Simulation summary

orthorhombic ordered Hf2In0.25Ga0.25Al0.5N [Imm2]
functional: PET-MAD-S 1.6 (machine-learned potential)
shear sound speed (polycrystalline): 3.056 km s⁻¹
Debye temperature (elastic): 399.2 K

TaMo2C, (11-20) film, about 8 Å thick (on the ordered crystal's own axes), with V for the outermost Mo
functional: DFT-HSE06
calculated electronic band gap: 0.00 eV

(010) monoclinic SrRuSi2 surface [P2_1/m], 8.1 Å thick
functional: DFT-HSE06
density of states within about 0.2 eV of the Fermi energy: 0.471 states/eV per atom

monoclinic ZnGa4Al5 [P2/m]
functional: DFT-r2SCAN
K0: 77 GPa

triclinic In3S4 [P-1], neutral boron interstitial defect (B_i), 35-atom supercell
functional: r²SCAN+D3(BJ)
density of states within about 0.4 eV of the Fermi energy: 0.140 states/eV per atom

Bi2Sb2Ga2Te9 [C2/m], sheet, 2 layers
functional: rVV10
energy of cleavage: 0.45 J m⁻²

(001) orthorhombic MoAl2 surface [Cmcm], 7.3 Å thick
functional: DFT-PBEsol
WF: 4.41 eV

(11-20) rhombohedral FeCoPtNi surface [R3m], 3.9 Å thick
functional: DFT-HSE06
calculated electronic band gap: 0.00 eV